Calculated properties

1. PdCo7Si2Ge2 (space group Pm), neutral Ge vacancy (site 2 of 2), 24-atom cell: PBEsol density of states within about 0.4 eV of the Fermi energy 1.093 states/eV per atom, spin polarization near the Fermi level -30.92 %, total magnetic moment per cell 8.685 μ_B, largest single-site spin moment (m_max) 0.928 μ_B
2. Ti9ZnIn2 (space group P4/mmm), neutral indium monovacancy (VIn), 24-site supercell: r2SCAN+D3(BJ)-ATM density of states within about 0.4 eV of the Fermi energy 1.297 states/eV per atom
3. Mn3Ni (space group I4/mmm), (100) surface, 8.7 Å film: PBEsol (remark: doubtful) net spin moment 0.57 μB per atom
4. delta-WN (space group P-6m2): vdW-DF3-opt1 density of states within about 0.4 eV of the Fermi energy 0.519 states/eV per atom
5. TaCuGe (space group Pnma), neutral Ge vacancy, 24-atom cell: r2SCAN average outward displacement of the defect's nearest neighbors -0.124 angstrom, maximum host-atom displacement Δr_max 0.347 angstrom
6. ordered Sn0.2Si0.8C (space group P3m1), boron substituting for silicon (BSi) (site 1 of 4), 1 in every 16 substituted: PBEsol substitution energy E_sub 2.42 eV
7. Y4S3O4 (space group Amm2), neutral Y vacancy (site 3 of 3), 33-atom cell: BEEF-vdW total magnetic moment per cell 0.946 μ_B, largest single-site spin moment (m_max) 0.138 μ_B
8. Ni6In2C (space group P4/mmm), neutral nickel monovacancy (VNi) (13-fold site), vs. pure elements, 36 atoms/cell: HSE06 (remark: doubtful: it includes the strain energy of another functional's geometry) formation energy E_f 1.10 eV
9. HfZrTaSe6, isolated sheet: HSE06 work function Φ 4.99 eV
10. GeRhTe3 (space group R-3), isolated sheet, 1-layer slab: LDA (remark: doubtful: it includes the strain energy of another functional's geometry) enthalpy of formation -0.20 eV per atom
11. Cr8BC3 (space group P422): TPSS (remark: doubtful: it includes the strain energy of another functional's geometry) enthalpy of mixing ΔH_mix from the I4/mcm end members Cr2B and Cr2C 1.751 meV/atom
12. PdAu4Ag4 (space group I4/mmm): PET-MAD-S 1.6 (machine-learned potential) bulk modulus B 109 GPa
13. Mg2RhAl4Ge2 (space group C2/m), indium substituting for aluminum (InAl), 1 in every 16 substituted: r2SCAN substitution energy E_sub 0.88 eV
14. CuPdCo8Ni (space group Cm): EAM (force field) atomic volume 11.6 Å³ per atom
15. Ti4WC4N (space group R-3m), neutral carbon monovacancy (VC) (next to 3 Ti and 3 W), vs. pure elements, 40 atoms/cell: SG4 (remark: doubtful: it includes the strain energy of another functional's geometry) formation energy E_f -0.02 eV
16. ordered Mg2AgIn0.5Ga0.5S4 (space group Amm2): PET-OMat-S (machine-learned potential) bulk modulus B 54 GPa